DFT results

compound  symmetry  theory  result
thallium bismuth mercury telluride TlBiHgTe₃  Cmcm  r2SCAN+rVV10  mean Bader basin volume (Tl) 30.8 Å³; mean Bader basin volume (Bi) 25.9 Å³; mean Bader basin volume (Hg) 25.3 Å³; mean Bader basin volume (Te) 38.0 Å³
rubidium strontium neptunium chloride RbSrNpCl₆  P3̄1c  r2SCAN+U  mean Bader basin volume (Rb) 30.0 Å³; mean Bader basin volume (Sr) 19.2 Å³; mean Bader basin volume (Np) 21.5 Å³; mean Bader basin volume (Cl) 38.3 Å³
calcium bismuth antimonide Ca₈Bi₃Sb₃  C2  r2SCAN+rVV10  mean Bader basin volume (Ca) 15.5 Å³; mean Bader basin volume (Bi) 51.5 Å³; mean Bader basin volume (Sb) 50.4 Å³
vanadium palladium silicide V₂Pd₈Si  Immm  r2SCAN  mean Bader basin volume (V) 10.2 Å³; mean Bader basin volume (Pd) 16.7 Å³; mean Bader basin volume (Si) 9.2 Å³
Ru2Rh2Pt  P-3m1  r2SCAN  mean Bader basin volume (Ru) 13.3 Å³; mean Bader basin volume (Rh) 13.8 Å³; mean Bader basin volume (Pt) 15.7 Å³
Hf₂CTe  R3m  r2SCAN  mean Bader basin volume (Hf) 13.6 Å³; mean Bader basin volume (C) 15.2 Å³; mean Bader basin volume (Te) 27.8 Å³
BiMn(BO₃)₂  P1̄  r2SCAN+U  mean Bader basin volume (Bi) 17.1 Å³; mean Bader basin volume (Mn) 7.9 Å³; mean Bader basin volume (B) 1.6 Å³; mean Bader basin volume (O) 13.4 Å³
copper niobium sulfide CuNbS₃  Pnma  r2SCAN  mean Bader basin volume (Cu) 12.6 Å³; mean Bader basin volume (Nb) 12.1 Å³; mean Bader basin volume (S) 25.0 Å³
LiICl₆  C2/m  r2SCAN+rVV10  mean Bader basin volume (Li) 3.7 Å³; mean Bader basin volume (I) 16.9 Å³; mean Bader basin volume (Cl) 30.3 Å³
calcium magnesium palladium phosphide CaMgPd₅P₂  P4/mmm  r2SCAN  mean Bader basin volume (Ca) 12.2 Å³; mean Bader basin volume (Mg) 5.6 Å³; mean Bader basin volume (Pd) 18.4 Å³; mean Bader basin volume (P) 16.0 Å³
Heusler Co₂FeGa  -  r2SCAN  mean Bader basin volume (Co) 11.8 Å³; mean Bader basin volume (Fe) 10.6 Å³; mean Bader basin volume (Ga) 11.5 Å³
La3Al4Si4  Immm  r2SCAN  mean Bader basin volume (La) 23.3 Å³; mean Bader basin volume (Al) 11.9 Å³; mean Bader basin volume (Si) 29.4 Å³
TiNiAuAl  F-43m  r2SCAN  mean Bader basin volume (Ti) 9.8 Å³; mean Bader basin volume (Ni) 16.1 Å³; mean Bader basin volume (Au) 24.6 Å³; mean Bader basin volume (Al) 7.8 Å³
cesium lithium uranium bromide CsLiUBr₆  P3̄1c  r2SCAN+U  mean Bader basin volume (Cs) 40.4 Å³; mean Bader basin volume (Li) 4.1 Å³; mean Bader basin volume (U) 20.3 Å³; mean Bader basin volume (Br) 42.2 Å³
intermetallic CrMnIr₂  P4/mmm  r2SCAN  mean Bader basin volume (Cr) 9.4 Å³; mean Bader basin volume (Mn) 9.7 Å³; mean Bader basin volume (Ir) 17.6 Å³
CuAu-ordered Ga₀.₅Al₀.₅N  P4̄m2  r2SCAN  mean Bader basin volume (Ga) 9.2 Å³; mean Bader basin volume (Al) 3.8 Å³; mean Bader basin volume (N) 15.3 Å³